With DFT (r2SCAN), we obtain for the (121) facet of SrAu2O4 (strontium gold oxide) (space group No. 88) (outermost layer Au, subsurface O, from the bulk band edges) an electron affinity of 4.15 eV.